{"compound": "ClCsO5SeU", "space_group": "P21/c", "method": "r2SCAN + SOC", "spin-orbit-induced spin splitting in the valence band [meV]": 0.00, "valence-band spin-splitting coefficient α [eV Å]": 0.00, "conduction-electron spin splitting [meV]": 0.00, "spin-splitting parameter α of the conduction band [eV Å]": 0.00}
{"compound": "AlH6KRb2", "space_group": "Fm-3m", "method": "r2SCAN + SOC", "spin-orbit-induced spin splitting in the valence band [meV]": 0.00, "valence-band spin-splitting coefficient α [eV Å]": 0.00, "conduction-electron spin splitting [meV]": 0.00, "spin-splitting parameter α of the conduction band [eV Å]": 0.00}
{"compound": "As4Fe", "space_group": "C2/c", "method": "r2SCAN + SOC", "spin-orbit-induced spin splitting in the valence band [meV]": 0.00, "valence-band spin-splitting coefficient α [eV Å]": 0.00, "conduction-electron spin splitting [meV]": 0.00, "spin-splitting parameter α of the conduction band [eV Å]": 0.00}
{"compound": "Cu2Se3Ti", "space_group": "P21/m", "method": "r2SCAN + SOC", "spin-orbit-induced spin splitting in the valence band [meV]": 0.00, "valence-band spin-splitting coefficient α [eV Å]": 0.00, "conduction-electron spin splitting [meV]": 0.00, "spin-splitting parameter α of the conduction band [eV Å]": 0.00}
{"compound": "GeNa2O6U", "space_group": "P42/m", "method": "r2SCAN + SOC", "spin-orbit-induced spin splitting in the valence band [meV]": 0.00, "valence-band spin-splitting coefficient α [eV Å]": 0.00, "conduction-electron spin splitting [meV]": 0.00, "spin-splitting parameter α of the conduction band [eV Å]": 0.00}
{"compound": "Cs4MgCdPb2", "space_group": "C2/m", "method": "r2SCAN + SOC", "spin-orbit-induced spin splitting in the valence band [meV]": 0.00, "valence-band spin-splitting coefficient α [eV Å]": 0.00, "conduction-electron spin splitting [meV]": 0.00, "spin-splitting parameter α of the conduction band [eV Å]": 0.00}
{"compound": "Br6InScSn", "space_group": "P312", "method": "r2SCAN + SOC", "spin-orbit-induced spin splitting in the valence band [meV]": 60, "valence-band spin-splitting coefficient α [eV Å]": 0.27, "conduction-electron spin splitting [meV]": 13}
{"compound": "Pb2TeSe", "space_group": "R-3m", "method": "r2SCAN + SOC", "spin-orbit-induced spin splitting in the valence band [meV]": 0.00, "valence-band spin-splitting coefficient α [eV Å]": 0.00, "conduction-electron spin splitting [meV]": 0.00, "spin-splitting parameter α of the conduction band [eV Å]": 0.00}
{"compound": "CoS2", "space_group": "Pnma", "method": "r2SCAN + SOC", "spin-orbit-induced spin splitting in the valence band [meV]": 0.00, "valence-band spin-splitting coefficient α [eV Å]": 0.00, "conduction-electron spin splitting [meV]": 0.00, "spin-splitting parameter α of the conduction band [eV Å]": 0.00}
{"compound": "C3H6N4O3", "space_group": "C2/c", "method": "r2SCAN + SOC", "spin-orbit-induced spin splitting in the valence band [meV]": 0.00, "valence-band spin-splitting coefficient α [eV Å]": 0.00, "conduction-electron spin splitting [meV]": 0.00, "spin-splitting parameter α of the conduction band [eV Å]": 0.00}
{"compound": "As4Ba3H2O14", "space_group": "C2/c", "method": "r2SCAN + SOC", "spin-orbit-induced spin splitting in the valence band [meV]": 0.00, "valence-band spin-splitting coefficient α [eV Å]": 0.00, "conduction-electron spin splitting [meV]": 0.00, "spin-splitting parameter α of the conduction band [eV Å]": 0.00}
{"compound": "monopotassium cyanamide", "space_group": "P212121", "method": "r2SCAN + SOC", "spin-orbit-induced spin splitting in the valence band [meV]": 0.00, "conduction-electron spin splitting [meV]": 0.00}
{"compound": "CaLaO6SbSr", "space_group": "Pc", "method": "r2SCAN + SOC", "spin-orbit-induced spin splitting in the valence band [meV]": 4, "conduction-electron spin splitting [meV]": 0.00}
{"compound": "F4OSeTl2", "space_group": "Cmcm", "method": "r2SCAN + SOC", "spin-orbit-induced spin splitting in the valence band [meV]": 0.00, "valence-band spin-splitting coefficient α [eV Å]": 0.00, "conduction-electron spin splitting [meV]": 0.00, "spin-splitting parameter α of the conduction band [eV Å]": 0.00}
{"compound": "BaAs", "space_group": "Immm", "method": "r2SCAN + SOC", "spin-orbit-induced spin splitting in the valence band [meV]": 0.00, "valence-band spin-splitting coefficient α [eV Å]": 0.00, "conduction-electron spin splitting [meV]": 0.00, "spin-splitting parameter α of the conduction band [eV Å]": 0.00}
{"compound": "lead fluorapatite (FO12P3Pb5)", "method": "r2SCAN + SOC", "spin-orbit-induced spin splitting in the valence band [meV]": 0.00, "valence-band spin-splitting coefficient α [eV Å]": 0.00, "conduction-electron spin splitting [meV]": 0.00, "spin-splitting parameter α of the conduction band [eV Å]": 0.00}
{"compound": "C9H11AlO2Se", "space_group": "P-1", "method": "r2SCAN + SOC", "spin-orbit-induced spin splitting in the valence band [meV]": 0.00, "valence-band spin-splitting coefficient α [eV Å]": 0.00, "conduction-electron spin splitting [meV]": 0.00, "spin-splitting parameter α of the conduction band [eV Å]": 0.00}
{"compound": "CsF6HfTl", "space_group": "P312", "method": "r2SCAN + SOC", "spin-orbit-induced spin splitting in the valence band [meV]": 8, "conduction-electron spin splitting [meV]": 18, "spin-splitting parameter α of the conduction band [eV Å]": 0.12}
{"compound": "AsCuRb2", "space_group": "Cmcm", "method": "r2SCAN + SOC", "spin-orbit-induced spin splitting in the valence band [meV]": 0.00, "valence-band spin-splitting coefficient α [eV Å]": 0.00, "conduction-electron spin splitting [meV]": 0.00, "spin-splitting parameter α of the conduction band [eV Å]": 0.00}
{"compound": "C13H9N2O3ReS", "space_group": "P-1", "method": "r2SCAN + SOC", "spin-orbit-induced spin splitting in the valence band [meV]": 0.00, "valence-band spin-splitting coefficient α [eV Å]": 0.00, "conduction-electron spin splitting [meV]": 0.00, "spin-splitting parameter α of the conduction band [eV Å]": 0.00}
{"compound": "C5H6ClN3O3", "space_group": "P21/c", "method": "r2SCAN + SOC", "spin-orbit-induced spin splitting in the valence band [meV]": 0.00, "valence-band spin-splitting coefficient α [eV Å]": 0.00, "conduction-electron spin splitting [meV]": 0.00, "spin-splitting parameter α of the conduction band [eV Å]": 0.00}
{"compound": "LaMoN3", "space_group": "C2/c", "method": "r2SCAN + SOC", "spin-orbit-induced spin splitting in the valence band [meV]": 0.00, "valence-band spin-splitting coefficient α [eV Å]": 0.00, "conduction-electron spin splitting [meV]": 0.00, "spin-splitting parameter α of the conduction band [eV Å]": 0.00}
{"compound": "Cs3Tl(SeO4)2", "space_group": "P-3m1", "method": "r2SCAN + SOC", "spin-orbit-induced spin splitting in the valence band [meV]": 0.00, "valence-band spin-splitting coefficient α [eV Å]": 0.00, "conduction-electron spin splitting [meV]": 0.00, "spin-splitting parameter α of the conduction band [eV Å]": 0.00}
{"compound": "Cl6InK3", "space_group": "P21/c", "method": "r2SCAN + SOC", "spin-orbit-induced spin splitting in the valence band [meV]": 0.00, "valence-band spin-splitting coefficient α [eV Å]": 0.00, "conduction-electron spin splitting [meV]": 0.00, "spin-splitting parameter α of the conduction band [eV Å]": 0.00}